{"compound": "adsorbate-free Si(001)-(2x1)", "system": "band of the antisymmetric deformation of CH3 bonded to Si (2 modes per cell) at the reacting site after the step SiH3CH3(g) → SiH2CH3* + H* (at neighbouring atoms of two dimers in one row (bare Si and bare Ge)), in-plane cell area of 2.4 nm²", "method": "rev-vdW-DF2", "remark": "the product may have lower forms", "intensity-weighted ⟨ν̃_harm⟩ [cm⁻¹]": 1396}